First-principles data

Crystal; Space group; System; Method; Remark; Result
trigonal In2 Mg3 Pd4; P-3m1; neutral antisite palladium on the indium sublattice, cell size N_atoms = 36; BLYP; -; density of states within about 0.4 eV of the Fermi level 0.356 states/eV per atom
orthorhombic Au1 La2 Pd3 Sb4; C222; lead atom occupying an antimony lattice site (site 2 of 3), site fraction 1/12; optB88-vdW; -; density of states within about 0.4 eV of the Fermi level 0.407 states/eV per atom
triclinic Au8 Ca3 Sn3; P-1; neutral interstitial oxygen atom, cell size N_atoms = 28; HSE06 hybrid DFT; -; density of states within about 0.4 eV of the Fermi level 0.304 states/eV per atom
Nb6FeSn2; P31m; neutral Nb vacancy (13-fold site), 27-atom cell; DFT (PBEsol); -; density of states within about 0.4 eV of the Fermi level 0.825 states/eV per atom
orthorhombic Co1 Ir2 Mo1; Amm2; neutral vacant iridium site (site 2 of 3), cell size N_atoms = 32; r2SCAN meta-GGA; -; "density of states within about 0.4 eV of the Fermi level 0.630 states/eV per atom; spin polarisation near the Fermi level 7.90 %; largest spin moment on one atom 1.597 μB"
hexagonal Co11 Ir3; P-6m2; -; HSE06 hybrid DFT; -; "density of states within about 0.4 eV of the Fermi level 0.309 states/eV per atom; spin polarisation near the Fermi level -20.34 %; largest spin moment on one atom 2.317 μB"
Ru2CuAl3; P4/nmm; -; DFT-LDA; -; density of states within about 0.4 eV of the Fermi level 0.344 states/eV per atom
tetragonal Ba1 Ga1 Pt1 Sn2; I4mm; antimony atom occupying a tin lattice site, doped with 5% antimony; vdW-DF; -; density of states within about 0.4 eV of the Fermi level 0.366 states/eV per atom
β-nickel monoaluminide; -; antimony atom occupying an aluminum lattice site, site fraction 1/16; DFT-LDA; -; density of states within about 0.4 eV of the Fermi level 0.391 states/eV per atom
Ba2YSnO6; Fm-3m; F substituting for O, 1 in 18; DFT (PBEsol); -; density of states within about 0.4 eV of the Fermi level 0.704 states/eV per atom
tetragonal In1 La2 Si2; P4/mbm; neutral vacant silicon site, cell size N_atoms = 30; HSE06 hybrid DFT; -; density of states within about 0.4 eV of the Fermi level 0.373 states/eV per atom
tetragonal Cu1 Pt4 Rh1 Ti6; I4/mmm; -; vdW-DF3-opt1; -; "density of states within about 0.4 eV of the Fermi level 1.040 states/eV per atom; energy of mixing from Ti3RhPt2 and Ti3CuPt2 in the P4/mmm structure -8.010 meV/atom"
orthorhombic Al1 C1 Ta3; Cmcm; hafnium atom occupying a tantalum lattice site (15-fold site), doped with 5.56% hafnium; DFT (PBEsol); -; density of states within about 0.4 eV of the Fermi level 0.400 states/eV per atom
tetragonal Hf1 Ni2 Si2; I4/mmm; -; vdW-DF2; -; density of states within about 0.4 eV of the Fermi level 0.585 states/eV per atom
CuAl2-type Ta₂Ni; I4/mcm; lithium atom occupying a nickel lattice site, site fraction 1/8; DFT-LDA; -; density of states within about 0.4 eV of the Fermi level 0.990 states/eV per atom
rhombohedral Au2 Cu3; R-3m; -; r2SCAN meta-GGA; -; density of states within about 0.4 eV of the Fermi level 0.280 states/eV per atom
La4SbN2; Cmcm; -; mTASK; doubtful: a missing or small moment may come from starting with too little spin, or none; density of states within about 0.4 eV of the Fermi level 0.456 states/eV per atom
tetragonal As1 Cu2 Ni1 S4; I-42m; cobalt atom occupying a copper lattice site, site fraction 1/8; r²SCAN+rVV10; -; density of states within about 0.4 eV of the Fermi level 0.534 states/eV per atom
trigonal Cu2 Hf1 P2; P-3m1; scandium atom occupying a hafnium lattice site, site fraction 1/6; HSEsol; -; density of states within about 0.4 eV of the Fermi level 0.092 states/eV per atom
tetragonal Au2 Ti1; I4/mmm; magnesium atom occupying a gold lattice site, doped with 5.56% magnesium; DFT (PBEsol); -; "density of states within about 0.4 eV of the Fermi level 0.780 states/eV per atom; spin polarisation near the Fermi level 22.95 %; net spin moment of the cell 3.56 μB; largest spin moment on one atom 0.359 μB"
cubic Cu1 Mg1 Rh1 Sn1; F-43m; indium atom occupying a tin lattice site, doped with 7.69% indium; r2SCAN meta-GGA; -; density of states within about 0.4 eV of the Fermi level 0.396 states/eV per atom
Ti2NbMn3; P4/mmm; neutral Ti vacancy, 24-atom cell; DFT (PBEsol); -; "density of states within about 0.4 eV of the Fermi level 1.031 states/eV per atom; spin polarisation near the Fermi level -33.22 %; net spin moment of the cell 8.097 μB; largest spin moment on one atom 1.409 μB"
monoclinic dimolybdenum trisulfide; P2₁/m; -; GFN1-xTB (tight binding); doubtful: it relaxed to a cell whose proportions differ from the given one's by over 8%; density of states within about 0.4 eV of the Fermi level 0.366 states/eV per atom
tetragonal Cu2 Hf1 In2 Ni2 Ti1; P-4m2; -; optPBE-vdW; -; density of states within about 0.4 eV of the Fermi level 0.492 states/eV per atom